Relaxed structures from a DFT study of these cases:
- an O vacancy with added N near the interface of Si4O5N2 on Si(001)
- an O vacancy near the interface of Si4O5N2 on Si(001)

They can include metastable forms and reference structures, such as a clean host or a free molecule. Learned potentials proposed many of the starting structures, and made any amorphous part.

A periodic cell (H6N23O53Si154, net moment 1 μB), relaxed in r2SCAN:
236
Lattice="11.5491 0 0 0 11.5491 0 -0.5436 -0.5228 28.8671" pbc="T T T"
O 10.939 7.278 0.135
O 0.405 11.348 0.302
O 3.311 11.319 0.32
Si 9.325 3.828 0.532
Si 10.311 11.411 0.503
O 5.166 6.024 0.591
Si 4.954 11.248 0.621
Si 2.213 3.561 0.661
Si 4.583 7.533 0.651
Si 5.204 3.281 0.819
Si 9.496 7.434 0.983
Si 2.281 7.584 1.01
Si 1.855 11.35 1.122
Si 9.567 1.786 1.806
O 5.552 8.07 1.846
Si 5.481 5.231 2.035
Si 1.802 5.525 2.027
Si 9.558 9.566 1.954
Si 5.484 1.455 2.135
Si 1.843 1.826 2.236
Si 9.402 5.501 2.205
Si 5.534 9.662 2.29
Si 1.818 9.418 2.376
Si 7.583 1.719 3.263
Si 11.352 1.856 3.414
Si 7.407 5.595 3.404
Si 11.407 5.552 3.432
Si 7.619 9.645 3.389
Si 3.655 5.556 3.509
Si 11.337 9.45 3.515
Si 3.696 1.72 3.637
Si 3.684 9.563 3.742
Si 7.488 3.646 4.739
Si 7.493 7.601 4.702
Si 7.574 -0.07 4.821
Si 11.343 7.494 4.816
Si 11.348 11.445 4.789
Si 3.685 3.683 4.922
Si 11.364 3.697 4.869
Si 3.686 7.51 4.877
Si 3.624 11.443 5.058
Si 9.393 7.53 6.144
Si 9.46 -0.106 6.207
Si 1.729 3.68 6.248
Si 5.628 3.671 6.222
Si 9.397 3.696 6.18
Si 1.719 7.531 6.193
Si 5.627 7.55 6.184
Si 5.641 11.422 6.225
Si 1.648 -0.114 6.264
Si 1.678 9.473 7.544
Si 9.416 9.475 7.524
Si 1.693 1.78 7.63
Si 5.594 1.763 7.601
Si 9.424 1.79 7.599
Si 1.719 5.629 7.589
Si 5.621 5.626 7.56
Si 9.393 5.631 7.555
Si 5.589 9.476 7.554
Si 3.647 1.755 8.94
Si 3.669 5.637 8.929
Si 11.327 5.637 8.942
Si 3.617 9.493 8.878
Si 7.5 9.482 8.92
Si 11.327 9.486 8.921
Si 7.489 1.751 8.966
Si 11.337 1.785 8.99
Si 7.5 5.633 8.961
Si 3.614 -0.173 10.297
Si 7.461 -0.178 10.341
Si 11.332 -0.164 10.339
Si 3.646 3.685 10.279
Si 7.467 3.687 10.286
Si 11.342 3.711 10.325
Si 3.619 7.601 10.271
Si 7.478 7.582 10.302
Si 11.339 7.59 10.296
Si 9.38 3.647 11.62
Si 9.413 7.606 11.641
Si 5.527 7.661 11.644
Si 1.726 -0.176 11.715
Si 5.497 -0.184 11.7
Si 9.394 -0.162 11.693
Si 1.742 3.685 11.674
Si 5.548 3.71 11.657
Si 1.711 7.565 11.684
Si 9.39 5.612 12.849
Si 5.428 5.718 12.908
Si 5.523 1.764 13.01
Si 1.724 5.614 13.025
Si 1.71 1.764 13.071
Si 9.378 1.76 13.053
Si 1.764 9.458 13.126
Si 9.379 9.491 13.092
Si 5.523 9.501 13.183
Si 7.426 5.8 14.063
Si 11.254 5.416 14.231
Si -0.243 1.684 14.418
Si 7.422 1.74 14.395
Si 3.651 1.847 14.431
Si -0.214 9.422 14.404
Si 3.604 5.802 14.463
Si 7.488 9.631 14.542
Si 3.62 9.451 14.66
Si 7.224 3.881 15.296
Si 11.218 7.352 15.492
Si 7.346 7.566 15.627
Si -0.206 -0.24 15.812
Si 3.738 -0.047 15.823
Si 11.187 3.574 15.804
Si 3.563 3.827 15.75
Si 7.6 -0.003 16.07
Si 3.471 7.701 16.38
Si 8.983 3.853 16.725
Si 1.376 6.619 16.84
Si 9.317 7.079 16.77
Si 5.541 4.477 16.852
Si 1.742 0.225 16.987
H 1.66 1.72 16.978
Si 1.609 4.228 17.027
Si 5.623 6.839 17.065
Si 5.578 -0.024 17.337
N 9.177 5.42 17.394
Si 9.674 -0.046 17.482
O 8.267 2.746 17.771
N 2.196 7.849 17.759
O 5.393 10.132 18.252
N 5.648 1.365 18.449
O 6.019 3.974 18.378
N 9.768 7.605 18.389
O 9.497 10.207 18.445
O 10.228 1.104 18.545
O 1.958 3.656 18.527
Si 6.884 2.62 18.627
O 6.291 6.992 18.561
Si 9.648 5.975 18.916
Si 1.879 -0.066 19.297
O 11.053 5.333 19.406
Si 2.008 8.335 19.423
Si 9.424 8.912 19.411
N 3.581 -0.094 19.631
Si 4.503 9.982 19.634
Si 4.545 1.339 19.81
O 3.567 8.674 19.767
N 1.063 1.454 19.937
Si 7.143 7.1 19.933
N 1.233 9.914 19.852
Si 10.89 1.264 20.04
Si 1.919 3.011 20.019
N 7.841 8.693 20.039
O 7.406 2.362 20.128
N 8.468 5.939 20.127
O 1.342 7.054 20.293
N 3.484 2.536 20.581
Si 0.442 5.69 20.692
O 10.452 8.95 20.716
O 7.643 -0.242 20.84
O 10.694 -0.102 20.87
O 10.163 2.419 20.919
O 1.32 4.295 20.923
O 5.507 9.815 20.884
H 6.157 6.904 20.994
Si 7.11 9.799 21.107
Si 0.018 10.099 21.078
Si 7.066 1.227 21.258
N 5.383 1.183 21.356
Si 9.056 5.674 21.711
N 10.803 5.918 21.966
H 2.915 0.535 22.095
Si 3.891 1.625 22.087
O 8.7 4.179 22.2
Si 9.28 2.679 22.275
O 7.987 1.711 22.494
O 8.149 6.717 22.557
O 7.414 9.306 22.633
O 0.711 10.288 22.556
Si 7.285 7.842 23.322
O 5.693 7.469 23.358
O 10.197 2.473 23.576
O 3.964 2.056 23.659
H 1.331 4.791 23.673
Si 10.999 6.182 23.67
O 10.813 7.765 24.024
Si 1.066 10.847 24.074
H 7.107 4.371 24.315
N 0.89 5.474 24.274
O 3.265 8.086 24.321
O 2.551 -0.079 24.356
O 9.69 5.55 24.424
O 0.059 0.497 24.474
Si 4.749 7.519 24.674
Si 3.606 1.031 24.917
Si 10.548 1.634 24.906
N 7.871 7.749 24.927
N 7.146 4.943 25.147
N 0.911 9.469 25.079
O 4.643 6.024 25.338
Si 8.421 6.08 25.295
Si 10.934 8.749 25.315
O 4.945 0.267 25.417
O 9.819 9.905 25.438
Si 2.225 8.488 25.523
O 9.272 0.909 25.595
N 5.406 8.617 25.825
Si 1.371 5.537 25.934
O -0.426 2.713 25.956
Si 7.089 8.83 26.04
N 7.301 10.553 26.026
O 3.053 1.931 26.144
Si 5.764 5.137 26.144
O 1.844 7.061 26.199
Si 8.932 11.012 26.241
O 2.498 4.455 26.36
O 2.977 9.368 26.641
Si 5.956 -0.083 26.655
O 10.92 7.885 26.679
N 5.117 3.67 26.78
N 8.896 6.141 26.923
Si 3.421 3.282 27.003
N 0.022 5.227 26.971
Si 4.471 9.098 27.169
O 6.513 1.297 27.303
Si -0.365 3.581 27.315
O 6.317 6.028 27.396
Si 10.486 6.491 27.398
O 7.484 8.373 27.554
O 9.242 11.012 27.837
Si 6.09 2.752 27.923
Si 7.653 6.781 27.931
N 5.113 10.538 27.879
O 0.727 2.828 28.223
O 9.875 3.539 28.232
O 4.393 7.887 28.221
O 7.43 3.459 28.487
H 1.222 7.298 28.518
N 3.201 2.997 28.723

A periodic cell (H6N23O53Si154, charge +1), relaxed in r2SCAN:
236
Lattice="11.5491 0 0 0 11.5491 0 -0.5436 -0.5228 28.8671" pbc="T T T"
O 10.942 7.279 0.135
O 3.308 11.324 0.322
O 0.404 11.354 0.307
Si 9.327 3.829 0.528
Si 10.31 11.414 0.506
O 5.162 6.029 0.594
Si 4.951 11.25 0.62
Si 2.213 3.565 0.666
Si 4.58 7.538 0.653
Si 5.203 3.283 0.821
Si 9.499 7.436 0.981
Si 2.277 7.594 1.011
Si 1.853 11.356 1.124
Si 9.564 1.79 1.808
O 5.543 8.074 1.856
Si 5.479 5.236 2.035
Si 1.799 5.534 2.028
Si 9.556 9.569 1.954
Si 5.479 1.458 2.138
Si 1.84 1.832 2.242
Si 9.402 5.504 2.202
Si 5.528 9.668 2.292
Si 1.812 9.427 2.381
Si 7.578 1.727 3.263
Si 11.345 1.865 3.417
Si 7.405 5.602 3.401
Si 11.403 5.561 3.433
Si 7.615 9.653 3.389
Si 3.651 5.566 3.509
Si 11.329 9.462 3.522
Si 3.692 1.728 3.641
Si 3.678 9.574 3.746
Si 7.48 3.656 4.738
Si 7.485 7.609 4.699
Si 7.564 -0.061 4.822
Si 11.334 7.503 4.818
Si 11.333 11.458 4.799
Si 3.677 3.694 4.922
Si 11.356 3.708 4.871
Si 3.678 7.519 4.877
Si 3.615 11.454 5.062
Si 9.381 7.542 6.145
Si 9.441 -0.09 6.22
Si 1.72 3.693 6.248
Si 5.62 3.684 6.221
Si 9.386 3.709 6.181
Si 1.71 7.543 6.192
Si 5.619 7.561 6.182
Si 5.632 11.434 6.227
Si 1.638 -0.1 6.268
Si 1.666 9.484 7.543
Si 9.399 9.485 7.528
Si 1.682 1.796 7.633
Si 5.581 1.777 7.6
Si 9.4 1.813 7.612
Si 1.706 5.641 7.588
Si 5.608 5.64 7.559
Si 9.377 5.644 7.557
Si 5.577 9.487 7.553
Si 3.638 1.772 8.942
Si 11.313 5.649 8.939
Si 3.656 5.652 8.928
Si 3.604 9.508 8.875
Si 7.481 9.496 8.925
Si 11.313 9.498 8.918
Si 7.459 1.784 8.986
Si 11.322 1.798 8.989
Si 7.481 5.652 8.965
Si 3.608 -0.159 10.294
Si 7.453 -0.159 10.339
Si 11.324 -0.153 10.335
Si 3.627 3.705 10.283
Si 7.42 3.727 10.317
Si 11.315 3.725 10.32
Si 3.601 7.615 10.269
Si 7.455 7.595 10.311
Si 11.32 7.602 10.292
Si 9.355 3.656 11.618
Si 9.396 7.621 11.639
Si 1.719 -0.165 11.708
Si 5.493 -0.152 11.693
Si 9.389 -0.149 11.689
Si 1.719 3.681 11.663
Si 5.489 3.765 11.712
Si 1.692 7.579 11.679
Si 5.497 7.694 11.656
Si 9.337 5.624 12.836
Si 5.516 1.786 13.015
Si 9.367 1.77 13.049
Si 1.647 5.616 13.002
Si 5.354 5.802 12.992
Si 1.697 1.769 13.068
Si 1.759 9.469 13.121
Si 9.378 9.503 13.087
Si 5.536 9.539 13.177
Si 7.394 5.815 14.081
Si 11.194 5.399 14.216
Si -0.254 1.677 14.412
Si 7.418 1.744 14.396
Si 3.642 1.845 14.42
Si -0.214 9.437 14.4
Si 3.437 5.792 14.546
Si 7.497 9.655 14.544
Si 3.632 9.497 14.64
Si 7.221 3.881 15.297
Si 11.243 7.346 15.459
Si 7.405 7.588 15.627
Si -0.21 -0.238 15.816
Si 3.742 -0.026 15.833
Si 11.163 3.561 15.798
Si 3.56 3.798 15.777
Si 7.61 0.01 16.075
Si 3.583 7.784 16.407
Si 8.974 3.849 16.734
Si 1.382 6.561 16.805
Si 9.363 7.067 16.784
Si 5.55 4.472 16.861
Si 1.74 0.227 16.986
H 1.653 1.722 16.98
Si 1.603 4.154 17.031
Si 5.706 6.835 17.073
Si 5.591 -0.014 17.334
N 9.186 5.415 17.398
Si 9.678 -0.054 17.492
N 2.242 7.779 17.675
O 8.262 2.746 17.778
O 5.409 10.127 18.224
O 6.015 3.972 18.384
N 9.804 7.59 18.396
O 9.514 10.187 18.439
O 10.231 1.096 18.549
N 5.651 1.363 18.453
O 1.944 3.637 18.542
Si 6.883 2.617 18.641
O 6.321 6.981 18.576
Si 9.661 5.96 18.926
Si 1.892 -0.086 19.29
O 11.072 5.311 19.39
Si 2.03 8.304 19.374
Si 9.447 8.899 19.417
N 3.593 -0.115 19.62
Si 4.523 9.967 19.607
O 3.593 8.645 19.674
Si 4.552 1.322 19.82
N 1.253 9.873 19.815
N 1.073 1.427 19.938
Si 10.899 1.238 20.046
Si 1.924 2.985 20.035
Si 7.168 7.091 19.957
N 7.865 8.683 20.042
O 7.406 2.359 20.138
N 8.485 5.925 20.133
O 1.368 7.02 20.225
N 3.491 2.516 20.586
Si 0.455 5.668 20.684
O 10.483 8.918 20.713
O 7.646 -0.25 20.832
O 10.715 -0.143 20.849
O 10.173 2.389 20.928
O 1.328 4.275 20.928
O 5.518 9.785 20.857
H 6.167 6.897 21.003
Si 7.121 9.79 21.105
Si 0.05 10.066 21.069
Si 7.073 1.217 21.266
N 5.39 1.163 21.36
Si 9.073 5.666 21.723
N 10.823 5.915 21.957
H 2.928 0.515 22.096
Si 3.9 1.608 22.099
O 8.718 4.167 22.194
Si 9.292 2.666 22.284
O 7.996 1.7 22.499
O 8.158 6.72 22.544
O 0.755 10.274 22.535
O 7.416 9.3 22.63
Si 7.291 7.837 23.326
O 5.699 7.464 23.356
O 10.208 2.471 23.582
O 3.97 2.049 23.663
H 1.31 4.753 23.691
Si 11.012 6.181 23.67
O 10.822 7.763 24.016
Si 1.082 10.837 24.066
H 7.112 4.359 24.32
N 0.899 5.471 24.273
O 3.272 8.081 24.318
O 2.561 -0.085 24.356
O 0.064 0.484 24.446
O 9.691 5.549 24.406
Si 4.756 7.514 24.675
Si 3.613 1.025 24.926
Si 10.564 1.623 24.908
N 7.878 7.745 24.925
N 7.151 4.938 25.147
N 0.918 9.462 25.07
O 4.649 6.019 25.337
Si 8.427 6.074 25.294
Si 10.941 8.745 25.313
O 4.954 0.266 25.42
O 9.825 9.9 25.44
Si 2.233 8.482 25.521
O 9.287 0.902 25.596
N 5.413 8.613 25.825
Si 1.376 5.533 25.937
O -0.401 2.698 25.956
Si 7.095 8.827 26.04
N 7.307 10.551 26.026
O 3.056 1.926 26.149
Si 5.769 5.132 26.145
O 1.85 7.057 26.198
Si 8.939 11.007 26.244
O 2.502 4.449 26.359
O 2.982 9.366 26.638
Si 5.965 -0.085 26.66
O 10.929 7.877 26.673
N 5.12 3.666 26.782
N 8.902 6.135 26.921
Si 3.424 3.279 27.006
N 0.026 5.22 26.972
Si 4.476 9.097 27.169
O 6.521 1.296 27.309
Si -0.361 3.572 27.314
O 6.321 6.025 27.396
Si 10.492 6.486 27.398
O 7.493 8.369 27.553
O 9.244 11.01 27.839
Si 6.093 2.75 27.926
Si 7.659 6.776 27.928
N 5.115 10.538 27.881
O 0.724 2.825 28.234
O 9.87 3.528 28.218
O 4.398 7.889 28.224
O 7.427 3.464 28.494
H 1.218 7.311 28.52
N 3.2 2.999 28.726

A periodic cell (H6N23O53Si154, charge +1), relaxed in r2SCAN:
236
Lattice="11.5491 0 0 0 11.5491 0 -0.5436 -0.5228 28.8671" pbc="T T T"
O 10.917 7.287 0.136
O 3.309 11.336 0.337
O 0.403 11.361 0.316
Si 9.303 3.842 0.547
Si 10.306 11.42 0.498
O 5.154 6.032 0.599
Si 4.952 11.257 0.621
Si 2.198 3.572 0.663
Si 4.58 7.544 0.655
Si 5.19 3.288 0.82
Si 9.477 7.448 0.979
Si 2.278 7.604 1.012
Si 1.852 11.365 1.129
Si 9.566 1.796 1.812
O 5.552 8.081 1.852
Si 5.477 5.241 2.038
Si 1.8 5.545 2.032
Si 9.557 9.579 1.958
Si 5.489 1.466 2.14
Si 1.843 1.842 2.249
Si 9.393 5.521 2.213
Si 5.537 9.672 2.295
Si 1.824 9.433 2.39
Si 7.588 1.736 3.264
Si 11.354 1.875 3.417
Si 7.404 5.614 3.406
Si 11.407 5.574 3.427
Si 7.623 9.666 3.393
Si 3.656 5.574 3.509
Si 11.339 9.474 3.518
Si 3.705 1.737 3.639
Si 3.692 9.583 3.751
Si 7.501 3.669 4.736
Si 7.503 7.621 4.701
Si 11.363 -0.084 4.799
Si 7.586 -0.049 4.825
Si 11.358 7.515 4.816
Si 3.7 3.703 4.922
Si 11.379 3.723 4.865
Si 3.703 7.525 4.882
Si 3.647 -0.087 5.071
Si 9.406 7.555 6.136
Si 5.667 -0.095 6.239
Si 9.473 -0.078 6.208
Si 1.746 3.707 6.24
Si 5.647 3.699 6.216
Si 9.415 3.727 6.166
Si 1.737 7.555 6.19
Si 5.647 7.575 6.186
Si 1.669 -0.089 6.27
Si 9.42 5.657 7.543
Si 1.712 9.492 7.546
Si 9.444 9.499 7.514
Si 1.723 1.813 7.625
Si 5.628 1.806 7.608
Si 9.454 1.831 7.583
Si 5.646 5.649 7.558
Si 1.744 5.652 7.583
Si 5.621 9.499 7.559
Si 3.679 1.795 8.934
Si 3.696 5.663 8.922
Si 11.352 5.666 8.931
Si 3.654 9.521 8.879
Si 7.539 9.514 8.918
Si 11.352 9.513 8.907
Si 7.538 1.816 8.962
Si 11.361 1.82 8.97
Si 7.533 5.662 8.952
Si -0.179 -0.127 10.306
Si 3.656 -0.135 10.28
Si 7.521 -0.119 10.303
Si -0.177 3.742 10.309
Si 3.676 3.72 10.282
Si 7.527 3.743 10.312
Si -0.176 7.617 10.28
Si 3.659 7.619 10.265
Si 7.529 7.602 10.291
Si 5.569 -0.122 11.645
Si 9.461 7.635 11.643
Si 5.581 7.687 11.628
Si 1.756 -0.129 11.677
Si 9.444 -0.113 11.665
Si 1.76 3.712 11.665
Si 5.589 3.743 11.658
Si 9.452 3.712 11.663
Si 1.743 7.604 11.666
Si 5.507 5.743 12.907
Si 9.521 5.68 12.92
Si 5.568 1.79 12.999
Si 9.433 1.796 13.047
Si 1.747 5.647 12.994
Si 9.414 9.542 13.049
Si 1.735 1.788 13.055
Si 1.794 9.514 13.076
Si 5.617 9.566 13.093
Si 7.518 5.818 14.083
Si -0.202 1.734 14.438
Si 7.479 1.74 14.385
Si 3.677 1.843 14.412
Si -0.16 5.54 14.389
Si 3.641 5.757 14.398
Si -0.194 9.487 14.36
Si 3.718 9.532 14.504
Si 7.541 9.659 14.518
Si 7.304 3.873 15.277
Si -0.135 7.535 15.611
Si 7.486 7.597 15.618
Si 3.64 3.81 15.722
Si -0.215 -0.213 15.799
Si 3.731 -0.053 15.807
Si -0.261 3.614 15.845
Si 3.686 7.613 15.918
Si 7.609 0.006 16.072
Si 9.046 3.859 16.755
Si 5.616 4.47 16.816
Si 9.458 7.123 16.802
Si 1.727 0.156 17.001
H 1.636 1.641 16.952
Si 5.721 6.843 16.974
Si 1.756 4.173 17.16
Si 1.62 7.385 17.222
Si 5.562 -0.019 17.317
N 9.222 5.45 17.367
Si 9.671 -0.065 17.502
N 1.69 5.764 17.505
O 8.284 2.774 17.788
O 5.347 10.113 18.176
O 6.032 3.963 18.351
O 9.476 10.177 18.446
N 5.631 1.347 18.452
O 2.099 3.313 18.502
O 6.233 6.982 18.524
N 9.798 7.592 18.455
O 10.214 1.08 18.57
Si 6.881 2.601 18.629
Si 9.627 5.953 18.938
Si 1.822 -0.084 19.344
O 10.987 5.254 19.443
Si 1.739 8.35 19.442
Si 9.382 8.901 19.449
O 3.372 8.653 19.463
Si 4.4 9.911 19.513
N 3.54 -0.131 19.603
Si 4.526 1.283 19.828
Si 7.09 7.049 19.905
N 1.02 1.393 20.012
N 7.785 8.639 20.01
N 1.129 9.954 19.954
Si 10.844 1.259 20.081
O 7.393 2.311 20.125
Si 1.924 2.924 20.059
N 8.411 5.886 20.11
O 1.243 7.056 20.409
N 3.471 2.455 20.649
Si 0.396 5.638 20.7
O 7.55 -0.326 20.779
O 10.362 8.977 20.785
O 5.389 9.662 20.769
O 10.563 -0.073 20.943
O 10.139 2.455 20.92
O 1.315 4.257 20.865
H 6.094 6.841 20.955
Si 6.991 9.726 21.051
Si 7.05 1.156 21.241
Si -0.095 10.143 21.163
N 5.375 1.102 21.365
Si 8.996 5.625 21.71
N 10.746 5.85 21.978
H 2.957 0.413 22.136
Si 3.893 1.54 22.12
O 8.609 4.138 22.214
Si 9.241 2.655 22.278
O 7.997 1.619 22.465
O 8.095 6.691 22.538
O 7.287 9.263 22.589
O 0.613 10.326 22.624
Si 7.222 7.808 23.305
O 5.636 7.412 23.366
O 10.158 2.465 23.582
O 3.946 2.017 23.677
H 1.297 4.772 23.691
Si 10.959 6.159 23.67
O 10.789 7.747 24.022
Si 1.021 10.86 24.132
H 7.057 4.381 24.317
N 0.855 5.463 24.284
O 3.226 8.084 24.337
O 2.516 -0.092 24.401
O 9.648 5.537 24.429
O 0.04 0.522 24.549
Si 4.705 7.506 24.686
Si 3.579 1.015 24.944
Si 10.504 1.649 24.928
N 7.834 7.745 24.907
N 0.875 9.465 25.109
N 7.106 4.946 25.154
Si 8.385 6.078 25.294
Si 10.9 8.738 25.309
O 4.92 0.255 25.438
O 4.595 6.022 25.374
O 9.787 9.902 25.423
Si 2.192 8.488 25.542
O 9.23 0.915 25.61
N 5.378 8.617 25.819
Si 1.343 5.537 25.94
O -0.484 2.737 25.974
Si 7.062 8.827 26.024
N 7.28 10.55 26.028
O 3.031 1.925 26.165
Si 5.732 5.139 26.157
O 1.814 7.059 26.215
Si 8.911 11.007 26.238
O 2.467 4.45 26.372
Si 5.944 -0.085 26.662
O 10.88 7.888 26.68
O 2.952 9.365 26.661
N 5.094 3.667 26.79
N 8.864 6.14 26.924
Si 3.399 3.283 27.008
N 0 5.236 26.986
Si 4.453 9.101 27.168
O 6.5 1.296 27.314
Si -0.391 3.596 27.331
O 6.29 6.024 27.413
Si 10.455 6.494 27.397
O 7.459 8.373 27.542
O 9.237 11 27.835
Si 6.074 2.752 27.924
Si 7.626 6.786 27.928
N 5.101 10.537 27.886
O 0.705 2.835 28.234
O 4.39 7.896 28.229
O 9.863 3.565 28.267
O 7.411 3.458 28.5
H 1.204 7.328 28.529
N 3.185 3.002 28.734

A periodic cell (H6N23O53Si154, charge -1), relaxed in r2SCAN:
236
Lattice="11.5491 0 0 0 11.5491 0 -0.5436 -0.5228 28.8671" pbc="T T T"
O 10.918 7.286 0.127
O 3.308 11.333 0.321
O 0.404 11.362 0.302
Si 9.308 3.84 0.548
Si 10.308 11.417 0.5
O 5.154 6.036 0.593
Si 4.951 11.255 0.624
Si 2.201 3.575 0.662
Si 4.576 7.546 0.654
Si 5.195 3.293 0.823
Si 9.481 7.448 0.979
Si 2.276 7.606 1.014
Si 1.853 11.366 1.124
Si 9.567 1.795 1.807
O 5.552 8.083 1.844
Si 5.477 5.245 2.037
Si 1.8 5.544 2.024
Si 9.561 9.579 1.956
Si 5.487 1.466 2.133
Si 1.845 1.841 2.238
Si 9.392 5.52 2.209
Si 5.537 9.675 2.292
Si 1.825 9.44 2.385
Si 7.586 1.736 3.263
Si 11.356 1.874 3.412
Si 7.403 5.617 3.407
Si 11.407 5.575 3.425
Si 7.623 9.665 3.391
Si 3.655 5.578 3.508
Si 11.343 9.471 3.518
Si 3.703 1.739 3.637
Si 3.694 9.586 3.75
Si 7.499 3.668 4.735
Si 7.503 7.622 4.704
Si 11.362 -0.082 4.791
Si 7.585 -0.049 4.823
Si 11.358 7.513 4.814
Si 3.699 3.706 4.919
Si 11.38 3.722 4.859
Si 3.701 7.53 4.88
Si 3.646 -0.08 5.066
Si 9.41 7.552 6.14
Si 5.664 -0.095 6.24
Si 9.476 -0.079 6.205
Si 1.745 3.707 6.241
Si 5.644 3.7 6.219
Si 9.417 3.726 6.165
Si 1.736 7.554 6.192
Si 5.644 7.576 6.189
Si 1.667 -0.088 6.266
Si 9.42 5.654 7.549
Si 1.706 9.497 7.542
Si 9.446 9.499 7.515
Si 1.72 1.813 7.626
Si 5.627 1.806 7.61
Si 9.453 1.828 7.582
Si 1.743 5.652 7.588
Si 5.647 5.651 7.563
Si 5.62 9.502 7.561
Si 3.676 1.795 8.939
Si 3.694 5.662 8.929
Si 11.353 5.662 8.94
Si 3.646 9.521 8.879
Si 7.543 9.51 8.917
Si 11.356 9.511 8.914
Si 7.538 1.818 8.964
Si 11.36 1.82 8.976
Si 7.534 5.66 8.959
Si -0.181 -0.129 10.317
Si 3.652 -0.136 10.286
Si 7.525 -0.122 10.302
Si -0.178 3.737 10.322
Si 3.677 3.719 10.292
Si 7.527 3.74 10.322
Si -0.176 7.617 10.291
Si 3.654 7.625 10.271
Si 7.532 7.604 10.297
Si 5.573 -0.122 11.639
Si 5.58 7.686 11.623
Si 1.755 -0.132 11.694
Si 9.44 -0.113 11.675
Si 1.761 3.712 11.676
Si 5.589 3.747 11.667
Si 9.449 3.716 11.673
Si 1.742 7.592 11.68
Si 9.461 7.628 11.652
Si 9.527 5.677 12.941
Si 5.506 5.754 12.916
Si 5.564 1.782 13.002
Si 1.748 5.638 13.024
Si 1.734 1.791 13.074
Si 9.436 1.793 13.059
Si 1.794 9.506 13.09
Si 9.422 9.536 13.061
Si 5.62 9.572 13.088
Si 7.514 5.819 14.074
Si 7.469 1.749 14.38
Si 3.685 1.855 14.419
Si -0.166 5.529 14.403
Si 3.655 5.754 14.406
Si -0.192 9.464 14.377
Si -0.207 1.751 14.452
Si 3.735 9.515 14.502
Si 7.54 9.65 14.518
Si 7.306 3.881 15.284
Si 7.488 7.588 15.628
Si -0.113 7.52 15.653
Si -0.215 -0.216 15.792
Si 3.735 -0.056 15.791
Si 3.615 3.814 15.755
Si -0.248 3.609 15.901
Si 3.679 7.62 15.94
Si 7.608 0.006 16.063
Si 9.05 3.853 16.729
Si 5.609 4.472 16.804
Si 9.457 7.116 16.787
H 1.657 1.638 16.938
Si 1.732 0.154 16.988
Si 5.716 6.836 16.961
Si 1.755 4.203 17.179
Si 1.657 7.332 17.218
Si 5.56 -0.021 17.308
N 9.202 5.445 17.367
Si 9.669 -0.067 17.49
N 1.709 5.753 17.682
O 8.286 2.763 17.784
O 5.344 10.117 18.185
O 6.029 3.964 18.35
O 9.475 10.178 18.447
N 5.632 1.345 18.452
O 2.097 3.27 18.491
O 6.212 6.992 18.527
N 9.788 7.584 18.454
O 10.214 1.069 18.573
Si 6.883 2.607 18.614
Si 9.609 5.945 18.924
Si 1.817 -0.082 19.331
Si 1.735 8.347 19.41
Si 9.381 8.896 19.438
O 10.949 5.232 19.461
O 3.369 8.659 19.494
Si 4.394 9.915 19.516
N 3.535 -0.126 19.61
Si 4.523 1.288 19.817
Si 7.08 7.055 19.892
N 1.123 9.959 19.945
N 1.017 1.388 20.024
Si 1.92 2.924 20.045
N 7.783 8.642 20.009
Si 10.844 1.254 20.078
O 7.388 2.318 20.121
N 8.397 5.891 20.11
O 1.222 7.073 20.417
N 3.467 2.457 20.651
Si 0.396 5.643 20.672
O 7.553 -0.321 20.786
O 10.354 8.98 20.784
O 5.388 9.675 20.776
O 10.137 2.451 20.92
O 1.314 4.261 20.856
O 10.56 -0.07 20.957
H 6.099 6.858 20.96
Si 6.991 9.73 21.043
Si -0.096 10.142 21.148
Si 7.046 1.163 21.23
N 5.373 1.105 21.363
Si 8.999 5.627 21.695
N 10.747 5.852 21.972
H 2.957 0.411 22.142
Si 3.889 1.54 22.109
O 8.615 4.143 22.217
Si 9.237 2.656 22.268
O 7.987 1.628 22.463
O 8.103 6.682 22.553
O 7.288 9.263 22.587
O 0.61 10.321 22.621
Si 7.226 7.808 23.296
O 5.639 7.409 23.365
O 10.15 2.46 23.58
H 1.367 4.865 23.649
O 3.943 2.018 23.672
Si 10.959 6.161 23.655
O 10.782 7.751 24.012
Si 1.018 10.858 24.121
H 7.06 4.392 24.304
N 0.855 5.468 24.279
O 3.226 8.08 24.334
O 2.511 -0.092 24.404
O 9.662 5.54 24.44
O 0.038 0.519 24.55
Si 4.708 7.505 24.682
Si 3.578 1.017 24.936
Si 10.501 1.647 24.922
N 7.833 7.747 24.903
N 7.11 4.947 25.148
N 0.875 9.463 25.104
Si 8.389 6.083 25.288
Si 10.899 8.737 25.299
O 4.918 0.253 25.432
O 4.599 6.021 25.37
O 9.787 9.902 25.421
Si 2.192 8.487 25.539
O 9.228 0.911 25.609
N 5.377 8.617 25.816
Si 1.345 5.537 25.933
O -0.49 2.733 25.973
Si 7.061 8.827 26.02
N 7.278 10.55 26.024
O 3.035 1.928 26.161
Si 5.737 5.138 26.153
O 1.822 7.058 26.218
Si 8.909 11.004 26.239
O 2.472 4.452 26.363
Si 5.94 -0.086 26.659
O 10.882 7.883 26.669
O 2.954 9.368 26.652
N 5.098 3.667 26.784
N 8.864 6.142 26.92
Si 3.402 3.285 27.008
N 0 5.235 26.975
Si 4.452 9.101 27.167
O 6.494 1.296 27.308
Si -0.386 3.595 27.327
O 6.294 6.025 27.407
Si 10.456 6.491 27.39
O 7.458 8.373 27.537
O 9.235 10.995 27.833
Si 6.077 2.753 27.925
Si 7.629 6.787 27.929
N 5.101 10.535 27.882
O 0.718 2.838 28.22
O 4.384 7.891 28.22
O 9.874 3.571 28.271
O 7.424 3.453 28.481
H 1.207 7.329 28.528
N 3.19 3.007 28.729
